First-principles data

Calculations on 6H-SiC (space group P6$_{3}$mc) (initial structure: P63mc, variant 1) with PET-OMat-S (machine-learned potential) (remark: doubtful: it includes the strain energy of another functional's geometry) yield a total energy with respect to the P3m1 structure of -781.8 meV/atom.